Calculated properties

formula, symmetry, case, method, remark, result
Cu-for-Mo substitution at the coincidence interface of N-terminated wurtzite AlN(000-1) on tetragonal MoSi2(110), -, "substituting at the most open Mo lattice site, areal density one solute per 0.71 nm², 4:9 cell matching, rotation angle 0.1°, AlN in-plane strains of -2.8% and -3.1%", r2SCAN, "not checked against measurements; an idealized interface, with no sites tried inside the AlN", energy change on moving the solute from a substitutional site in bulk MoSi2 to the segregation site -1.86 eV
clean InAs(110) slab, -, "surface As atom (bonded to 3 In, and to Si of the adsorbate; 0.3 Å below the adsorbate-free surface's top heavy atom) beside the adsorbed product of the step SiMe3(NMe2) → SiMe3* + NMe2*, adsorbate coverage of 0.64 per nm²", r2SCAN ΔSCF on r2SCAN+rVV10 geometries, "its lab check passed, but had no case like this; the product may have lower forms", E_B(As 3d5/2) − E_B(substrate As 3d5/2) 0.20 eV; ΔBE_initial(As 3d5/2) vs. substrate peak -0.06 eV; final-state contribution to the As 3d5/2 core-level shift relative to the substrate peak 0.26 eV
the aqueous cleavage of the Si-O bond of Si(OH)2-O in the ring Si(OH)2O(SiH2O)4 (a cluster model of SiO2) by HF2⁻, -, "3 further explicit waters, etchant at 1 mol/L, associative path", ωB97M-V/SMD//B3LYP-D4, "this method missed its lab check; rough, as its top isn't a saddle", gas-phase electronic term ΔE‡_gas of the Gibbs energy of activation at 25 °C -79.8 kJ mol⁻¹; continuum solvation correction ΔΔG_solv to the free-energy barrier at 25 °C 53.8 kJ mol⁻¹; contribution of the zero-point energy change to the free energy of activation at 25 °C 7.7 kJ mol⁻¹; thermal enthalpy correction to ΔG‡ (excluding ZPE) at 25 °C 0.3 kJ mol⁻¹; entropic contribution (−TΔS‡) to the Gibbs free energy of activation at 25 °C 56.6 kJ mol⁻¹
adsorbate-free Cu(110) surface, -, "ordered monolayer of the thiol C10H5F17S (R-SH → RS* + ½ H2, R = 1H,1H,2H,2H-perfluorodecyl), 3.72 molecules/nm², 2 per cell", BEEF-vdW on rev-vdW-DF2 geometries, not checked against measurements, work function of the bare surface 4.66 eV
chd* → cyclo[CH2CHCHCHCHCH]* + H* on Ru(0001) with 11.8 F nm⁻² preadsorbed, -, "1.02 nm² cell, chd: 1,3-cyclohexadiene", harmonic transition-state theory on RPBE//rev-vdW-DF2, "includes a transfer of charge that depends on the cell, and is probably overstated; the barrier may be too low, as DFT didn't follow the whole path; may be too fast, as any rise to the separated fragments isn't counted", log₁₀ of the forward rate constant k_f (s⁻¹) at 200 °C -0.8; log₁₀ of the forward rate constant k_f (s⁻¹) at 300 °C 1.4; log₁₀ of the forward rate constant k_f (s⁻¹) at 400 °C 3.0
wurtzite AlN, P63mc, "B on Al's site next to Ca on Al's site, in its lowest form at each charge", DD-r2SCAN, not checked against measurements, E(0/-1) - E_VBM 2.12 eV; pressure coefficient of the (0/-1) charge transition level with respect to the valence band edge -12 meV/GPa; pressure coefficient of E_C − ε(0/-1) 56 meV/GPa
"indium zinc oxide (amorphous, 2 In per 1 Zn)", -, "O atom (bonded to 2 In and 2 Zn; 3.81 Å from the defect) at an O vacancy holding two H (charge +2; as one H on metal and a hydroxyl; the missing O was bonded to 4 In; nearest metals In at 2.1 Å, In at 2.3 Å, In at 2.3 Å, In at 2.7 Å and Zn at 3.7 Å)", r2SCAN, "not checked against measurements; a learned potential made the glass; without the cell's charged background, about 0.2 eV higher per unit of positive charge; with the core hole its sign may differ", "initial-state oxygen 1s core-electron binding energy minus its mean value in the film without defects -0.17 eV; O 1s binding energy shift in the initial-state approximation, relative to the same atom without the defect -0.03 eV"
amorphous In-Ga-Zn oxide (In:Ga:Zn = 10:1:1), -, "In atom (bonded to 5 O; 3.75 Å from the defect) at interstitial H (charge +1; as a hydroxyl; nearest metals In at 2.6 Å, In at 2.6 Å, Zn at 2.7 Å, In at 2.8 Å and In at 3.3 Å)", LAK on r2SCAN geometries, "such values missed their lab check, which had only other elements; a learned potential made the glass", ¹¹⁵In quadrupolar coupling constant C_Q 110 MHz
H_i in a-Al-Sn-Zn-O (Al:Sn:Zn = 1:2:4), -, "mean over 3 sites with 1 Sn in the first shell, E_F at the CBM, with respect to ½H2", HSE06, a learned potential made the glass; not checked against measurements, formation energy in charge state -1 (hydride configurations only for charge -1) 0.47 eV
sulfur replacing one tantalum atom 3.3 Å below the nitrogen-terminated (10-11) face of ε-phase TaN, -, -, rev-vdW-DF2, -, perpendicular height of sulfur measured from the outermost atoms of the clean surface -2.81 Å; S offset from the lattice site 0.71 Å; shortest S–N distance 2.20 Å; shortest S–Ta distance 2.27 Å; S Bader charge -0.40 e; maximum host-atom displacement 0.22 Å
gas-phase silyl group transfer between ScCl3 and Si2Cl6 producing Sc(SiCl3)Cl2 and SiCl4, -, -, ωB97M-V//ωB97X-D3(BJ), not checked against measurements; an atom bridges the metal and another atom in the product, 298 K reaction enthalpy 51.5 kJ mol⁻¹; reaction Gibbs energy Δ_rG at 100 °C and 1 bar 48.7 kJ mol⁻¹; reaction Gibbs energy Δ_rG at 200 °C and 1 bar 47.6 kJ mol⁻¹; reaction Gibbs energy Δ_rG at 300 °C and 1 bar 46.4 kJ mol⁻¹; reaction Gibbs energy Δ_rG at 400 °C and 1 bar 45.2 kJ mol⁻¹
ionization equilibrium [Ru(C2H4NO2)2(H2O)2]⁺ ⇌ H⁺ + [Ru(C2H4NO2)2(OH)(H2O)] in aqueous media, -, "ligand, in any protonation state: glycinate", ωB97M-V/SMD//B3LYP-D4 with 12 explicit outer waters, this method missed its lab check; the method's mean absolute error on like measurements is 1.6 log units, pK_a at 25 °C 4.7; standard reaction Gibbs energy at 25 °C 27.1 kJ mol⁻¹
"indium gallium oxide (amorphous, 1 In per 5 Ga)", -, "Ga atom (bonded to 4 O; 2.61 Å from the defect) at an O vacancy holding one H (charge -1; as H on metal; the missing O was bonded to 1 In and 2 Ga; nearest metals Ga at 1.7 Å, In at 1.8 Å, Ga at 2.2 Å, Ga at 3.2 Å and Ga at 3.3 Å)", r2SCAN, "such values missed their lab check; a learned potential made the glass; metals trap two of the electrons, and in HSE06 such forms are almost never as stable as charge +1; the sign means little, as η is near 1", C_Q(⁷¹Ga) -11.0 MHz; asymmetry η_Q of the quadrupole coupling tensor 0.94
hydroxylated α-Al2O3 (0001) facet with bridge-bonded OH at a surface concentration of 15.3/nm², -, "intact adsorbed Pt(MeCp)Me3, adsorbate coverage of 0.73 per nm²", r2SCAN on r2SCAN+rVV10 geometries, -, vacuum-level shift upon adsorption (vs. the adsorbate-free surface) 0.04 eV
bare Co(0001) slab, -, "surface Co atom (bonded to 9 Co, and to Zn of the adsorbate; level with the adsorbate-free surface's top heavy atom; one of 3 alike) beside reacted ZnMe2 (split into CH3Zn (on Co) and CH3 (on Co)), adsorbate coverage of 1.19 per nm²", PBEsol ΔSCF on r2SCAN+rVV10 geometries, "its lab check passed, but had no case like this; other products may be lower; about the mean of a spin-split line", E_B(Co 2p3/2) − E_B(substrate Co 2p3/2) -0.13 eV
α-cristobalite SiO2(101) with a single-silanol density of 4.9 nm⁻², -, "band of the O-H stretch of hydrogen-bonded OH bonded to Hf and Si (one mode per cell) at the reacting site before the step O-HfI3* + NH3 → O-HfI2(NH2)* + HI (earlier: HfI4 binds at O-H and loses I as HI), simulation cell of 1.6 nm²", PBEsol, not checked against measurements, per-cell infrared absorption intensity for light polarized normal to the surface 8.8 km/mol